Computed values

## C<sub>6</sub>N<sub>6</sub>O<sub>3</sub> (space group P2<sub>1</sub>), biaxially strained by +2.25% in the (001) plane
r2SCAN+rVV10 results
V/N: 13 Å³/atom